{"compound": "reaction Rh(EtCp)(chd)(g) + 7 NH3(g) → Rh(s) + C6H6(g) + 7 HCN(g) + 25/2 H2(g)", "system": "chd: 1,3-cyclohexadiene", "method": "CCSD(T) with measured sublimation enthalpies", "enthalpy change of the reaction at 298 K [eV]": 11.92}
{"compound": "reaction 2 Ni(dmap)2(g) + 9/2 [AlH(CH3)2]2(g) → Ni2Al3(s) + 6 Al(CH3)3(g) + 4 CH3N(CH3)CH2C(CH3)O(g) + 13/2 H2(g)", "system": "dmap: 1-dimethylamino-2-propoxide", "method": "CCSD(T) with measured sublimation enthalpies and rev-vdW-DF2's formation energy of the solid", "enthalpy change of the reaction at 298 K [eV]": 2.63}
{"compound": "balanced reaction MoF6(g) + 21/2 SiH2Cl2(g) → MoSi2(s) + 3/2 SiF4(g) + 7 SiHCl3(g) + 7 H2(g)", "method": "CCSD(T) with measured sublimation enthalpies and rev-vdW-DF2's formation energy of the solid", "enthalpy change of the reaction at 298 K [eV]": -11.54}
{"compound": "the reaction Ta((CH3)3CN)(N(CH3)2)3(g) + 2 SiH2Cl2(g) → TaSi2(s) + CH3C(CH2)CH3(g) + 2 CH3NCH2(g) + 2 HCN(g) + 7/2 H2(g) + 4 HCl(g)", "method": "CCSD(T) with measured sublimation enthalpies and rev-vdW-DF2's formation energy of the solid", "enthalpy change of the reaction at 298 K [eV]": 8.10}
{"compound": "reaction NiCp2(g) + 5/16 (CH3)3CNH2(g) → Ni(s) + 35/16 CpH(g) + 5/16 HCN(g)", "method": "ωB97M-V with measured sublimation enthalpies", "remark": "this method missed its lab check", "enthalpy change of the reaction at 298 K [eV]": 0.37}
{"compound": "reaction 2 WOCl4(g) → W(s) + WO2Cl2(g) + 3 Cl2(g)", "method": "ωB97M-V with measured sublimation enthalpies", "remark": "this method missed its lab check", "enthalpy change of the reaction at 298 K [eV]": 6.26}
{"compound": "reaction Ir(hfac)(CO)2(g) + 25/2 H2(g) → Ir(s) + 2 CO2(g) + 5 CH4(g) + 6 HF(g)", "system": "hfac: hexafluoroacetylacetonate", "method": "ωB97M(2) with measured sublimation enthalpies", "remark": "the same calculation in ωB97M-V missed its lab check", "enthalpy change of the reaction at 298 K [eV]": -9.03}
{"compound": "reaction Al(CH3CH(CH2)CH3)3(g) + NiCp(NO)(g) → NiAl(s) + 4/5 CpH(g) + CH3CH(CH3)CH3(g) + 2 CH3C(CH2)CH3(g) + CO(g) + 3/5 H2(g) + 1/2 N2(g)", "method": "ωB97M-V with measured sublimation enthalpies and rev-vdW-DF2's formation energy of the solid", "remark": "this method missed its lab check", "enthalpy change of the reaction at 298 K [eV]": -3.37}